Q: What does PBEsol ΔSCF on r2SCAN+rVV10 geometries give for a surface C atom (bonded to 3 H, and to C of the adsorbate; 0.1 Å below the adsorbate-free surface's top heavy atom) beside reacted MeCHO (turned into C3H7O (with CH3 from the slab, on Si)) on α-cristobalite SiO₂(101) surface with 2.4 OSi(CH3)3 and 2.4 OH groups per nm² (θ = 0.61 nm⁻²) (remark: its lab check passed, but had no case like this; one of several forms of this termination; other products may be lower)?
A: The core-level C 1s binding energy (from the vacuum level of the adsorbate-free surface, calibrated to one measured line) is 289.65 eV.